Calculated properties

HSE06 hybrid DFT predicts that Cu$_{2}$ZnGeO$_{4}$ (space group #13) has a calculated minimum direct energy gap of 2.29 eV and a calculated band gap with SOC of 2.15 eV.